First-principles data

Calculations on AsPS4 (I-4) with DFT-PBE yield a hole eff. mass (directional harmonic avg.) of 0.734 m₀.
Calculations on Hf4C3N (R-3m) with PET-OMat-S (machine-learned potential) yield a formation energy from the elements of -1.3 eV/atom.
With PBE+U, we obtain for LaV5O12 (lanthanum vanadium oxide) (R-3m) a unit-cell edge length a of 7.159 Å and a unit-cell parameter c of 15.79 Å.
With DFT-r2SCAN, we obtain for intermetallic CdAl (R-3m) (remark: doubtful) a mean Fermi speed of 15.65 10⁵ m/s.
With DFT-r2SCAN, we obtain for intermetallic Nb2WMo2 (R-3m) ((0001) biaxial strain, ε = -2%) a unit-cell edge length a of 4.450 Å, a unit-cell parameter c of 14.29 Å, a density ρ of 11.42 g/cm3, a nearest-neighbor distance averaged over all atoms of 2.724 Å, a shortest bond length from Mo to its first coordination sphere of 2.712 Å and a longest Mo bond length in the first coordination shell of 2.878 Å.
Calculations on SrHfO3 (strontium hafnium oxide) (Amm2) (under an applied pressure of 10 GPa) with DFT-PBEsol yield an enthalpy difference with respect to the R3m structure of 0.010 meV per atom.
With PET-MAD-S 1.6 (machine-learned potential), we obtain for SnGe3Si12 (Cm) a Debye temperature from elastic constants of 462.5 K.
Calculations on SnPb2Si3Ge6 (P31m) (-2.4% equibiaxial strain in (0001), other strain components zero) with MS2 yield a strain energy of 14.94 meV per atom and a ⟨σ_∥⟩ (tension positive) of -3.973 GPa.
With HSE06@PBE, we obtain for CdZn2S3 (cadmium zinc sulfide) (Imm2) ((100) biaxial strain, ε = +1%) a theoretical E_g^dir of 2.453 eV.
With DFT-PBEsol, we obtain for Al3NP2 (P3m1) (at the lattice parameters of Ga3NP2) an elastic stiffness constant C44 of 42.63 GPa, a ν_VRH of 0.292, a speed of sound (longitudinal, polycrystalline) of 7.908 km/s, a polycrystalline transverse sound velocity of 4.282 km/s and a Debye temperature from elastic constants of 552.3 K.
Calculations on intermetallic Co3Cu3Sn2 (Pmm2) (-2.25% axial strain in the [010] direction) with DFT-PBEsol yield a longest Co bond length in the first coordination shell of 2.804 Å and an avg. transverse strain ε_T of 0.865 %.
Calculations on cubic PbZrO3 (Pm-3m) with DFT-PBEsol (remark: doubtful) yield a hole eff. mass (directional harmonic avg.) of 1.562 m₀.
With DFT-r2SCAN, we obtain for ordered AlSb0.5As0.5 (P-4m2) (at the lattice parameters of Ga2SbAs) a theoretical E_g^dir of 1.053 eV.
With DFT-PBEsol, we obtain for ordered Si0.5Ge0.5 (P3m1) ((0001) biaxial strain, ε = +1%) a wavenumber of the lowest-lying optical phonon at the Brillouin zone centre (negative if imaginary) of 55.71 cm-1.
With HSE06@PBE, we obtain for ordered Ga0.75Al0.25As (Cm) a theoretical electronic band gap of 1.5 eV. Experimentally, Ga0.75Al0.25As (alloy, F-43m) has a band gap of 1.81 eV (film, 300 K, direct, reflectivity).
With DFT-PBE, we obtain for MgLaAlO4 (magnesium lanthanum aluminum oxide) (I4mm) a hole eff. mass (directional harmonic avg.) of 1.766 m₀.